Formula, System, Theory, Remark, Barrier toward the tetragonal phase [meV per formula unit]
polar o-ZrO2 with 12.5% of the cations replaced by La and 3.12% of the O sites left vacant as compensation, "film orientation (001), biaxial strain 0%, one Zr28La4O62 SQS, switching path: uniform, via tetragonal", r²SCAN+rVV10, not checked against measurements; the polar phase is strongly distorted; the tetragonal structure is distorted; the reversed state isn't stable, 7.5
polar o-Hf0.5Zr0.5O2 with 6.25% of the cations replaced by Na and 4.69% of the O sites left vacant as compensation, "stress-free, one Hf15Zr15Na2O61 SQS, homogeneous ferroelectric reversal along the tetragonal-mediated path", HSE06 on r²SCAN+rVV10 geometries, not checked against measurements; the tetragonal structure is distorted; the reversed state isn't stable, 5.9
"ZrO2:(Ga,V) in the polar Pca2₁ phase, on 9.38% and 9.38% of cation sites respectively", "stress-free, one Zr26Ga3V3O64 SQS, homogeneous ferroelectric reversal along the tetragonal-mediated path", r²SCAN+rVV10, not checked against measurements; the polar phase is strongly distorted; the tetragonal structure is distorted; the reversed state isn't stable, 7.7
polar o-Hf0.5Zr0.5O2 with 12.5% of the cations replaced by Gd and 3.12% of the O sites left vacant as compensation, "film orientation (001), biaxial strain -2%, one Hf14Zr14Gd4O62 SQS, switching path: uniform, via tetragonal", r²SCAN+rVV10, not checked against measurements; the tetragonal structure is distorted; the reversed state isn't stable, 22.6